Calculated properties

At the r2SCAN+rVV10 level, an isolated slab with 8 metal-atom layers built from bulk P21/c ZrO2 in the (011) orientation (each face losing 3 O per 38 Å² and gaining 2 F for every O lost) (remark: not checked against measurements) shows a mean cation–fluorine bond length for 1-fold coordinated surface fluorine of 1.88 angstrom, an avg. Bader charge of surface F (1-fold cation-coordinated) of -0.65 e, an average bond length of 2-fold coordinated surface F of 2.17 angstrom, an average q_Bader of surface F bound to 2 cations of -0.75 e, an average bond length of 3-fold coordinated surface F of 2.26 angstrom and an average q_Bader of surface F bound to 3 cations of -0.78 e.